First-principles data

| compound | space group | case | theory | remark | result |
|---|---|---|---|---|---|
| SiHCH₃(ads) → CH₃(ads) + SiH(ads) on NiSi₂(111) with Si termination | - | - | harmonic transition-state theory on RPBE//rev-vdW-DF2 | - | log10 of the forward rate constant in s⁻¹ (200 °C) -1.5; log10 of the forward rate constant in s⁻¹ (300 °C) 0.9; log10 of the forward rate constant in s⁻¹ (400 °C) 2.7; log10 of the backward rate constant in s⁻¹ (300 °C, per site at unit coverages) -0.7 |
| amorphous In-Ga-Zn-O (In:Ga:Zn = 1:4:1) | - | O atom (bonded to 3 Ga; 2.97 Å from the defect) at interstitial H (charge +1; as a hydroxyl; nearest metals Ga at 2.4 Å, Ga at 2.6 Å, In at 2.6 Å, Ga at 2.8 Å and Ga at 2.9 Å) | r2SCAN | such values missed their lab check; a learned potential made the glass; includes a lasting rearrangement of the glass | quadrupole coupling C_Q of ¹⁷O 4.76 MHz; field-gradient asymmetry η 0.43 |
| gas-phase dissociative electron attachment e⁻ + SiMe2(OSiMe3) → SiMe2⁻ + OSiMe3 | - | - | B2GP-PLYP-D3(BJ)//ωB97X-D3(BJ) | not checked against measurements | thermochemical threshold energy at 0 K 4.28 eV |
| the reaction Ru(acac)(CO)2* → Ru(CO)2* + acac* on Ru(10-15) | - | acac: acetylacetonate | harmonic transition-state theory on RPBE//rev-vdW-DF2 | the barrier may be far too high, as the path may not begin at the reactant's lowest pose; DFT didn't follow the whole path | log10 of the forward rate constant in s⁻¹ (200 °C) 6.0; log10 of the forward rate constant in s⁻¹ (300 °C) 7.3; log10 of the forward rate constant in s⁻¹ (400 °C) 8.2; log10 of the backward rate constant in s⁻¹ (300 °C, per site at unit coverages) 1.6 |
| m-HfO₂ | - | substitutional Te impurity at the O site (TeO), 3-coordinate O site, mean O–Hf bond length 2.08 Å, spin-only moments 0 μB (charge 0) and 1 μB (charge -1) | HSE06 + one-dimensional multiphonon theory | from an extrapolated curve; near or past the s-wave limit, so it only shows fast capture; such values missed their lab check badly, and real capture can be far faster | direct multiphonon capture cross-section at 300 K (electron capture at charge 0) 1.2e-14 cm²; direct multiphonon capture cross-section at 150 K (electron capture at charge 0) 1.3e-14 cm²; direct multiphonon capture cross-section at 450 K (electron capture at charge 0) 1.2e-14 cm²; direct multiphonon capture coefficient at 300 K (electron capture at charge 0) 1.2e-07 cm³/s; activation energy of the capture cross-section near 300 K (electron capture at charge 0) 0.00 eV |
| aqueous reaction between the F⁻ anion and SiF₃-CH₂SiH₃ (a cluster analogue of SiC or SiCO) that breaks the Si–C linkage | - | with 3 extra explicit water molecules and 1 M etchant, via an associative route | r2SCAN-D4/SMD//B3LYP-D4 | this method missed its lab check; the change with temperature is unreliable | log10 of the Eyring rate per bond in s⁻¹ (80 °C, 1 mol/L of etchant) -3.2 |
| a-InGaZnO₄ at a low density of 5.53 g/cm³ | - | Ga atom (bonded to 4 O; 2.93 Å from the defect) at interstitial H (charge -1; as a hydroxyl; nearest metals Zn at 2.6 Å, In at 2.8 Å, Ga at 2.9 Å, Ga at 2.9 Å and In at 3.1 Å) | r2SCAN | not checked against measurements; a learned potential made the glass; it may ionize in a larger cell; metals trap two of the electrons, and in HSE06 such forms are almost never as stable as charge +1; without the cell's charged background, about 0.2 eV higher per unit of positive charge; with the core hole its sign may differ | initial-state Ga 1s binding-energy shift (relative to its element's mean in the defect-free film) -0.04 eV; initial-state Ga 1s binding-energy shift (relative to the same atom without the defect) -0.01 eV |
| F on O's site in a stack of amorphous HfO2 between Ru(0001) electrodes | - | 9.1 Å from the electrode's outer plane at interface 1, in the amorphous HfO2, at a site bonded to 3 Hf, 10.5×10¹³ per cm² | r2SCAN | one site in one model | charge state at the electrode's Fermi level 1 e; number of Bader electrons that the electrode gains from the defect 0.36; Bader charge of the F atom -0.80 e; length of the F atom's shortest bond, to Hf 2.09 Å |
| β′-AgZn | Pm3̄m, no. 221 | - | r2SCAN + Boltzmann transport | this method missed its lab check | electron mean free path at 295 K, as ρλ over the phonon-limited resistivity 15.2 nm; current-weighted electron mean free path at 295 K 15.7 nm |
| gaseous F3NO | - | name: trifluoramine oxide | ωB97M-V//ωB97X-D3(BJ) | not checked against measurements; spin-contaminated | anion vertical detachment energy 5.44 eV |
| lone F adatom on free-standing phosphorene-like (puckered) monolayer GeS | - | - | HSE06 | - | most stable charge with Fermi level in mid gap -1 e; highest stable charge 1 e; lowest stable charge -1 e |
| isolated neutral Tc–Cd diatomic system | - | lowest state found, E(AB) − E(A) − E(B) | scalar-relativistic r2SCAN | not checked against measurements; r2SCAN's free Tc atom has a configuration that isn't the lowest in CCSD(T) | interaction energy (1.1 Å apart) 141.9 eV; interaction energy (1.2 Å apart) 94.08 eV; interaction energy (1.3 Å apart) 63.16 eV; interaction energy (1.4 Å apart) 42.73 eV; interaction energy (1.5 Å apart) 29.04 eV; interaction energy (1.6 Å apart) 19.51 eV |
| β-Si₃N₄(0001) surface with 6.0 NH₂ and 6.0 NH groups per nm² | - | Ge atom (bonded to 4 Cl, and to N of the surface) of intact adsorbed GeCl4, θ = 0.67 nm⁻² | HSE06 ΔSCF on r2SCAN+rVV10 geometries | its lab check passed, but had no case like this; a 3p hole stands in for the 3d one; a bond of the surface opens | core-level Ge 3d5/2 binding energy (from the vacuum level of the adsorbate-free surface, calibrated to one measured line) 35.52 eV |
| one-layer-thick 2D MoS₂ | - | one impact of a neutral 25 eV H atom, incident along the normal, aimed at a point 0.1 Å from the highest Mo atom, on a line that passes 1.77 Å from S at the top and 1.80 Å from S at the top, slab at 0 K, depths below the host's highest atom, negative above it | r2SCAN molecular dynamics | one trajectory, not a mean | distance from the projectile to its nearest atom (at 5.2 fs) 0.80 Å; distance from the projectile to its nearest atom (at 6.3 fs) 1.35 Å; distance from the projectile to its nearest atom (at 7.3 fs) 1.60 Å; distance from the projectile to its nearest atom (at 8.2 fs) 1.76 Å; distance from the projectile to its nearest atom (at 10 fs) 2.56 Å; distance from the projectile to its nearest atom (at 11 fs) 3.08 Å |
| vacant O site near the junction of SiO₂ with the (001) surface of Si | - | site in the amorphous SiO₂ film, 0.6 Å off interface 2, CN = 2 (Si) | TASK | one site in one model; one charge is only metastable; the same calculation in HSE06 missed its lab check | transition level above valence band of Si (+2/+1) -0.57 eV; transition level above valence band of Si (+2/0) -1.46 eV; transition level above valence band of Si (+1/0) -2.35 eV |
| TiN(111), with a full layer of O in the places of the next N, and H on one O in three, carrying the product of O-H* + MoO2Cl2 → O-MoO2Cl* + HCl | - | reaction MoO2Cl* + H2 → (MoO2Cl·H2)* (with its H-H bond parted), 0.93 nm² cell | RPBE//r2SCAN+rVV10 | not checked against measurements; includes a surface proton's move; other bonds change too | activation barrier (from the adsorbed state) 1.95 eV |
| 4H-SiC | P63mc | interstitial C next to interstitial O, 4H polytype, charge +2, Cs symmetry, atom: the defect's C, with 2 C and 1 Si as neighbours | r2SCAN | further local modes may be missing | on-site force constant (stiffest axis, with all other atoms held) 73.7 eV/Å²; on-site force constant (middle axis, with all other atoms held) 35.6 eV/Å²; on-site force constant (softest axis, with all other atoms held) 14.5 eV/Å² |
| gaseous BH(OH2) | - | name: aquahydridoboron | B2GP-PLYP-D3(BJ)//ωB97X-D3(BJ) | not checked against measurements; more diffuse functions might bind the anion more | anion vertical detachment energy (the anion is in loosely held pieces) -0.03 eV |
| glassy phosphosilicate network of composition Si₃₂P₄O₇₄ with 0.125 P atoms per Si | - | one H2 molecule | rev-vdW-DF2 on r2SCAN+rVV10 geometries | not checked against measurements; the glass is a bond-switching model | solution energy at the lowest site (from the free gas, negative if bound, median over 5 cells) -0.14 eV |
| the gas-phase ion-pair formation e⁻ + CF3CF2CH3 → CF3CF2CH2⁺ (rearranged) + H⁻ + e⁻ | - | parent molecule: 1,1,1,2,2-pentafluoropropane | CCSD(T)//ωB97X-D3(BJ) | not checked against measurements | thermochemical threshold energy at 0 K 11.95 eV |
| clean p(2×2)-reconstructed Si₀.₅Ge₀.₅(100) surface with asymmetric dimers | - | Mo atom (in ClMoO2; bonded to 2 O and Cl, and to Ge of the surface) of reacted MoO2Cl2 (split into ClMoO2 (on Ge and Si) and Cl (on Si)), θ = 0.82 nm⁻² | PBEsol ΔSCF on r2SCAN+rVV10 geometries | not checked against measurements; one random arrangement of the alloy; other products may be lower; less sure, as electrons probably drifted into a level that the hole pulls down; less sure for a transition metal in a compound | core-level Mo 3d5/2 binding-energy shift (relative to Mo bonded to 2 O and 2 Cl in gaseous MoO2Cl2) -4.40 eV |
| SiH2(NMe2)2 adsorbed on bare Co(0001) | - | coverage 1.19 per nm², intact | vdW-DF2 | the same calculation in r2SCAN+rVV10 missed its lab check; at best metastable, as a reacted form is lower in r2SCAN+rVV10 | adsorption energy (negative if bound) -1.14 eV |
| V_N–O complex near the Si(001)/Si₃N₄ interface | - | located in Si, interface 1 at a distance of 0.1 Å | HSE06 | one site in one model; this method missed its lab check | transition level above valence band of Si (+1/0) 0.56 eV |
| the gas-phase reaction ReCp(C2Me2)(CO)2 → ReCp(CO)2 + butyne | - | C2Me2: 2-butyne, butyne: 2-butyne | a collision-limit estimate on ωB97M(2)//PBE0-D3(BJ) | not checked against measurements | log10 of an upper bound on the high-pressure rate constant in s⁻¹ (200 °C) -5.0; log10 of an upper bound on the high-pressure rate constant in s⁻¹ (300 °C) -0.9; log10 of an upper bound on the high-pressure rate constant in s⁻¹ (400 °C) 2.0 |
| SiO₂(101) surface (α-cristobalite) bearing 4.9 OH/nm² as single silanols | - | reaction O-AlMe2* + H2O + H2O → O-AlMe(OH)* + CH4 + H2O (co-reactant's ligand exchange; following O-H* + AlMe3 → O-AlMe2* + CH4; the grafted Al is bonded to one O and one OH of the surface), slab model with a 1.63 nm² lateral cell | r2SCAN+rVV10 | not checked against measurements; other bonds change too | co-adsorption energy of both molecules before reaction (negative if bound) -1.53 eV |
| gaseous FeF2(CO)3⁻ | - | doublet, anion of: tricarbonyldifluoroiron | ωB97M-V//ωB97X-D3(BJ) | the quartet is spin-contaminated, so the true gap may differ much; a ground state's spin is unsure | electronic energy of the quartet relative to the doublet 0.12 eV |
| Si | - | vacancy-H pair (V_{Si}–Hᵢ), charge -1, spin 1, about C3v symmetry, nucleus: H with 1 Si at 1.48 Å, part of the defect, 2.72 Å from the atom with the most spin | PBEsol on HSE06 geometries | the ground state is unsure | isotropic ¹H hyperfine coupling a -1.30 MHz; axial ¹H hyperfine coupling b (A∥ = a + 2b) 0.46 MHz; net spin on the atom (in its Voronoi cell) 0.072 electrons |
| gaseous MoBr(CO)2⁺ | - | triplet, cation of: bromodicarbonylmolybdenum | ωB97X-D3(BJ) | a ground state's spin is unsure | zero-point energy 0.468 eV; lowest harmonic wavenumber 70 cm-1; highest harmonic wavenumber 2238 cm-1 |
| CHOH(ads) → CH(ads) + OH(ads) on Al₃Ta(110) with Al termination | - | - | optB88-vdW//rev-vdW-DF2 | not checked against measurements | reaction energy (each species adsorbed separately) -1.89 eV |
| the aqueous conversion of [VF(H2O)5]²⁺ (octahedral, triplet) to [VF(H2O)6]²⁺ (capped trigonal prismatic, triplet) | - | balanced by liquid water | LC-ωPBE-D3(BJ)/SMD//B3LYP-D4 with no outer waters | not checked against measurements | standard Gibbs energy change at 25 °C 44.2 kJ/mol |
| GaP | - | substitutional Sn impurity at the P site (SnP), atoms exchanged with reservoirs of the pure elements | rev-vdW-DF2 with HSE06 band edges | not checked against measurements | formation energy with Fermi level in mid gap 2.11 eV; most stable charge with Fermi level in mid gap -1 e |
| bcc tungsten (552)/(112) grain boundary (Σ3, asymmetric tilt about [11̄0]) | - | - | PBEsol+SOC + Landauer transport | the same calculation in r2SCAN missed its lab check | specific resistance 1.60 fΩ m²; mean electron reflection probability (incident from the (552) grain) 55.2 %; mean electron reflection probability (incident from the (112) grain) 55.7 %; Landauer conductance per area 0.3466 ×10¹⁵ S/m² |